Within transition-state theory on HSE06-D3(BJ)//r2SCAN+rVV10, the reaction O-H* + HfCp2Cl2 → O-Hf(C5H5)2Cl* + HCl (HfCp2Cl2 = dichlorobis(cyclopentadienyl)hafnium) at a full inhibitor layer of (dimethylamino)trimethylsilane (bound by SiMe3(NMe2) + H* → SiC3H9* + C2H7N; 2.8 per nm²) on a-SiO2 with a surface OH coverage of 4.1 per nm² (1.45 nm² cell, gas at 10 Pa) (remark: not checked against measurements; a higher saddle may lie on the way; one patch of a glass that a learned potential made; the slab has a lower form; with estimated vibrations) is found to have a base-10 logarithm of the per-site net rate in s⁻¹ at 150 °C, assuming no competing reactions of -33.7, a base-10 logarithm of the per-site net rate in s⁻¹ at 250 °C, assuming no competing reactions of -27.8 and a base-10 logarithm of the per-site net rate in s⁻¹ at 350 °C, assuming no competing reactions of -23.9.

Within transition-state theory on optB88-vdW//r2SCAN+rVV10, the reaction Ru(EtCp)2 → C14H17Ru* + H* (by C-H scission; Ru(EtCp)2 = bis(ethylcyclopentadienyl)ruthenium) at a full inhibitor layer of diethyl disulfide (bound by Et2S2 → 2 C2H5S*; 2.5 per nm²) on Ru (0001), bare (1.57 nm² cell, gas at 10 Pa) (remark: not checked against measurements; an unconfirmed saddle; assumes that the H is carried off; the inhibitors move aside, over an unknown barrier; with estimated vibrations) is found to have a base-10 logarithm of the per-site net rate in s⁻¹ at 150 °C, assuming no competing reactions of -0.9, a base-10 logarithm of the per-site net rate in s⁻¹ at 250 °C, assuming no competing reactions of -1.0 and a base-10 logarithm of the per-site net rate in s⁻¹ at 350 °C, assuming no competing reactions of -1.1.

Within transition-state theory on ωB97M-V//r2SCAN+rVV10, the reaction O-H* + Ru(tmm)(CO)3 → O-Ru(CO)3(tmm·H)* (Ru(tmm)(CO)3 = tricarbonyl(trimethylenemethane)ruthenium) at a full inhibitor layer of bis(dimethylamino)dimethylsilane (bound by SiMe2(NMe2)2 + H* → SiC4H12N* + C2H7N; 1.7 per nm²) on a-HfO2 with a surface OH coverage of 6.7 per nm² (1.19 nm² cell, gas at 10 Pa) (remark: not checked against measurements; one patch of a glass that a learned potential made; the product can fall back, so it assumes a further step that takes 1 s; with estimated vibrations) is found to have a base-10 logarithm of the per-site net rate in s⁻¹ at 150 °C, assuming no competing reactions of -27.0, a base-10 logarithm of the per-site net rate in s⁻¹ at 250 °C, assuming no competing reactions of -24.6 and a base-10 logarithm of the per-site net rate in s⁻¹ at 350 °C, assuming no competing reactions of -23.0.

The reaction BuNH2* → BuNH2 at a full inhibitor layer of butylamine (bound by BuNH2 + OH* → C4H10N* + H2O; 3.6 per nm²) on a-Al2O3 with a surface OH coverage of 7.2 per nm² (1.11 nm² cell) was studied in transition-state theory on ωB97M-V//r2SCAN+rVV10 (remark: r2SCAN+rVV10 missed its lab check on layers' densities and losses; no saddle was found; one patch of a glass that a learned potential made; other bonds change too; the loss may only thin the layer; the slab has a lower form), where its base-10 logarithm of the per-site net rate in s⁻¹ at 150 °C, assuming no competing reactions equals 3.3, its base-10 logarithm of the per-site net rate in s⁻¹ at 250 °C, assuming no competing reactions equals 5.7, its base-10 logarithm of the per-site net rate in s⁻¹ at 350 °C, assuming no competing reactions equals 7.4 and its base-10 logarithm of the per-site net rate in s⁻¹ at 450 °C, assuming no competing reactions equals 8.6.

Within transition-state theory on optB88-vdW//r2SCAN+rVV10, the reaction N-H* + Ru(EtCp)2 → N-Ru(EtCp)* + EtCpH (Ru(EtCp)2 = bis(ethylcyclopentadienyl)ruthenium) at a full inhibitor layer of acetic acid (bound by AcOH + NH2* → C2H3O2* + NH3; 4.3 per nm²), less one molecule per cell, on amorphous Si3N4 surface with 4.3 NH2 nm⁻² and 4.3 NH nm⁻² (1.16 nm² cell, gas at 10 Pa) (remark: not checked against measurements; a spectator ligand has slipped on or left its metal; an unconfirmed saddle; its edge-sharing tetrahedra may be unusually reactive; one patch of a glass that a learned potential made; the separated products may be too high; the slab has a lower form; with estimated vibrations) is found to have a base-10 logarithm of the per-site net rate in s⁻¹ at 150 °C, assuming no competing reactions of -23.2, a base-10 logarithm of the per-site net rate in s⁻¹ at 250 °C, assuming no competing reactions of -18.8 and a base-10 logarithm of the per-site net rate in s⁻¹ at 350 °C, assuming no competing reactions of -16.0.

Within transition-state theory on rev-vdW-DF2//r2SCAN+rVV10, the reaction [C4H9S]* + Zr(NMe2)4 → NMe2* + [C4H9S]Zr(NMe2)3 (Zr(NMe2)4 = tetrakis(dimethylamido)zirconium) at a full inhibitor layer of butanethiol (bound by BuSH → C4H9S* + ½ H2; 5.6 per nm²) on bare TiN(100) (1.78 nm² cell, gas at 10 Pa) (remark: not checked against measurements; from a constrained structure, not a true saddle; the final products' energy is unknown; the reference layer relaxed to a lower form; with estimated vibrations) is found to have a base-10 logarithm of the per-site net rate in s⁻¹ at 150 °C, assuming no competing reactions of -81.8, a base-10 logarithm of the per-site net rate in s⁻¹ at 250 °C, assuming no competing reactions of -67.7 and a base-10 logarithm of the per-site net rate in s⁻¹ at 350 °C, assuming no competing reactions of -58.0.

Within transition-state theory on rev-vdW-DF2//r2SCAN+rVV10, the reaction Mo(CO)6 → Mo(CO)5* + CO* at a full inhibitor layer of trimethoxy(propyl)silane (bound by Si(nPr)(OMe)3 → SiC5H13O2* + CH2O* + ½ H2; 2.0 per nm²), less one molecule per cell, on W (110), bare (1.48 nm² cell, gas at 10 Pa) (remark: not checked against measurements; from a constrained structure, not a true saddle; the reference layer relaxed to a lower form; with estimated vibrations) is found to have a base-10 logarithm of the per-site net rate in s⁻¹ at 150 °C, assuming no competing reactions of 4.2, a base-10 logarithm of the per-site net rate in s⁻¹ at 250 °C, assuming no competing reactions of 4.2 and a base-10 logarithm of the per-site net rate in s⁻¹ at 350 °C, assuming no competing reactions of 4.1.

The reaction HfCp2Cl2 → C10H9Cl2Hf* + H* (by C-H scission; HfCp2Cl2 = dichlorobis(cyclopentadienyl)hafnium) on Mo (110), bare (1.12 nm² cell, gas at 10 Pa) was studied in transition-state theory on r2SCAN+rVV10 (remark: this method missed its lab check on sticking probabilities; from a constrained structure, not a true saddle; with estimated vibrations), where its base-10 logarithm of the per-site net rate in s⁻¹ at 150 °C, assuming no competing reactions equals 4.1, its base-10 logarithm of the per-site net rate in s⁻¹ at 250 °C, assuming no competing reactions equals 4.1, its base-10 logarithm of the per-site net rate in s⁻¹ at 350 °C, assuming no competing reactions equals 4.0 and its base-10 logarithm of the per-site net rate in s⁻¹ at 450 °C, assuming no competing reactions equals 4.0.